Hf2Ti6N8Te (P-4m2, tetragonal)
functional: r2SCAN meta-GGA
total magnetic moment per atom: 0.00 μB per atom

FeAl (P4/mmm, tetragonal)
functional: r2SCAN meta-GGA
magnetization: 0.00 T
magnitude of the spin polarisation P at the Fermi energy: 0.00 %
energy by which FM order is favored over the best competing order: -179 meV per magnetic atom

LiZr2Sn3SbO13 (P21, monoclinic)
functional: HSE06 hybrid DFT
formation energy from the elements: -2.19 eV per atom

CsBe6Si9P15 (C2/m, monoclinic)
functional: HSE06 hybrid DFT
calculated electronic band gap: 1.07 eV